First-principles data

* breaking of the Si–Cl bond in SiCl₂(OH)-Cl by aqueous OH⁻, with 3 extra explicit water molecules and 1 M etchant, via an associative route: r2SCAN-D4/SMD//B3LYP-D4 (remark: this method missed its lab check) effective activation Gibbs energy at 25 °C (maximum rise above the lowest preceding minimum, reactants included) 69.5 kJ mol⁻¹, log10 of the per-bond transition state theory rate in s⁻¹ at 25 °C in 1 M etchant 0.6
* Ni₅Al₃ [Cmmm, No. 65], (100) surface on top, [001] current flow, single-crystal, purely diffuse surfaces, a the shorter of the a and b axes: r2SCAN + a Boltzmann size-effect model (remark: not checked against measurements; its bulk resistivity comes from a calculation that missed its lab check) ρ_film (5 nm, 295 K) 22.2 μΩ cm, ρ_film (10 nm, 295 K) 17.0 μΩ cm, ρ_film (20 nm, 295 K) 14.0 μΩ cm
* germanium-I, Sn_Ge-Hᵢ complex, μ_tot(q = +1) = 0 μB, μ_tot(q = 0) = 1 μB, q = 0 in a metastable atomic configuration: HISS (remark: one charge is never the lowest (negative U); the pair isn't bound at some charges; from an extrapolated curve; such values missed their lab check) energy released on relaxing charge state 0 from the equilibrium geometry of charge state +1 to its own 0.05 eV, Huang-Rhys parameter for charge state 0, from the relaxed geometry of charge state +1 3.4
* hydroxylated monoclinic HfO2(-111), with 2.3 terminal OH and 2.3 bridging OH per nm², C atom (in C12H14Hf; bonded to 3 H and C; 1.1 Å above the adsorbate-free surface's top heavy atom) of the adsorbed product of the step O-H* + O-Hf(MeCp)2(OMe)* → (O)2Hf(MeCp)2* + MeOH (earlier: Hf(MeCp)2Me(OMe) binds at O-H and loses Me as CH4), coverage 0.76 per nm²: r2SCAN ΔSCF on r2SCAN+rVV10 geometries (remark: its lab check passed, but had no case like this; the product may have lower forms) C 1s BE (vs. E_vac of the adsorbate-free surface, one-point calibration to experiment) 290.29 eV
* IGZO (InGaZnO₄) [P2/m, No. 10], Al_Zn-Mg_Zn complex, Ga and Zn ordered in rows, charge +1, atom: Mg with 5 O at 1.96 to 2.19 Å, part of the defect: PBEsol ΔSCF on r2SCAN geometries (remark: such values missed their lab check, which had only other elements; the frozen core may make Mg's shifts 10 to 20% too large) Mg 2p core-level shift with respect to Mg_Zn in the 0 charge state 0.38 eV
* Bi-doped 3C-SiC (F-43m) with 3.12% of the Si sites substituted (1.5×10²¹ cm⁻³), neutral dopants in a periodic supercell, undoped r2SCAN lattice parameters: r²SCAN (remark: not checked against measurements) SOC correction to E_F − E_C in a rigid-band model of the pristine host at equal electron density 0.000 eV
* clean β-Si₃N₄(0001) surface, O atom (bonded to C, and to Si of the surface) of intact adsorbed CO, coverage 0.67 × 10¹⁴ cm⁻²: r2SCAN+rVV10 (remark: the surface is metastable, as it has a lower form) bond distance R(O–C) 1.34 Å, oxygen–silicon bond distance to the surface 1.80 Å, Δz above the uppermost heavy atom of the adsorbate-free surface 1.0 Å
* cobalt aluminide (CoAl) [Pm3̄m, No. 221], diffusion of interstitial Cl, p(HCl) = p(H₂) = 1 bar, assuming a dilute solution and no compound formation: r2SCAN+rVV10 + harmonic transition-state theory on rescaled r2SCAN geometries and vibrations (remark: not checked against measurements; run without spin, though r2SCAN would give the crystal moments; the small cell strains the interstitial, raising its energy; the small cell strains the saddle, raising its energy) common logarithm of the permeability coefficient in atoms per metre per second at 100 °C -102.6, common logarithm of the permeability coefficient in atoms per metre per second at 400 °C -49.2, common logarithm of the permeability coefficient in atoms per metre per second at 800 °C -24.4
* the gas-phase reaction Al(iBu)3 + HF → Al(iBu)2F + isobutane: r2SCAN-D4//PBE0-D3(BJ) heat of reaction at 298 K (ΔH, negative if exothermic) -202.1 kJ mol⁻¹
* magnesium–silver neutral-atom pair in isolation, unrestricted formalism, lowest electronic state obtained: scalar-relativistic r2SCAN 2M_S at R = 0.5 Å 3, 2M_S at R = 0.6 Å 1, 2M_S at R = 0.7 Å 1, 2M_S at R = 0.8 Å 3, 2M_S at R = 0.9 Å 3, 2M_S at R = 1.2 Å 1
* surface reaction BH₂OC(CH₃)(CHC(CH₃)(O))_ads → acac_ads + BH₂_ads on Ir(211), acac: acetylacetonate: r2SCAN+rVV10//rev-vdW-DF2 (remark: the same calculation in rev-vdW-DF2 missed its lab check; the barrier may be far too high, as the path may not begin at the reactant's lowest pose; the saddle is mainly another motion than the bond's breaking; further bonds break past the saddle) E_TS relative to the gas-phase reactant -2.46 eV
* D022 niobium trialuminide: optB88-vdW//rev-vdW-DF2 ΔH_f(298 K), harmonic approximation -0.418 eV/atom
* SiH₂Cl₂ on the bare In₀.₅Ga₀.₅As(110) surface, undissociated, 0.69 molecules/nm²: HSE06-D3//r2SCAN+rVV10 (remark: the same calculation in r2SCAN+rVV10 missed its lab check; the alloy is an ordered stand-in; at best metastable, as a reacted form is lower in r2SCAN+rVV10) adsorption energy E_ads (negative = exothermic) -0.75 eV
* CH₃C(CH)CH* fragmentation step giving CH₃CCH* + CH* on an IrAl(110) slab with an Al/Ir mixed termination: r2SCAN+rVV10//rev-vdW-DF2 (remark: not checked against measurements) reaction energy with each species adsorbed separately -0.11 eV
* interstitial N at the coincidence interface of C54 TiSi2(001) with bcc Ta(110), 1.18 nm²/solute atom, surface cells 6:15, twist θ = 10.7°, ε(Ta) = 1.6% and 0.2%, a < b < c: r²SCAN (remark: not checked against measurements; an idealized interface, with no sites tried inside the Ta; the conductor would break within itself first) free-surface segregation energy from an interstitial site in bulk TiSi2 (negative if bound) (solute on the Ta fracture surface) -3.92 eV
* C54 TiSi₂(001) homojunction with 11.9 N at./nm² at the interface, bottom → top, 0° between close-packed rows, axes a < b < c: PBEsol + Landauer transport (remark: the same calculation in r2SCAN missed its lab check on sharp joins of pure metals; an idealized interface) RA 3.40 fΩ m², average reflection probability R 64.7 %, area-normalized Landauer conductance 0.1901 ×10¹⁵ S/m²